First-principles data

Q: What does r²SCAN+rVV10 give for a neutral selenium-site vacancy (VSe) in Te₃SeO₈ (P-1) (at the Se-rich extreme)?
A: The formation energy before relaxation is 8.46 eV and the change in total magnetization is 2 μB.

Q: What does r2SCAN meta-GGA give for a neutral bismuth-site vacancy (VBi) in Sr₂Bi₂Ti₂OF₂ (I4/mmm) (at the Bi-rich extreme)?
A: The formation energy before relaxation is 2.54 eV and the change in total magnetization is 0.1 μB.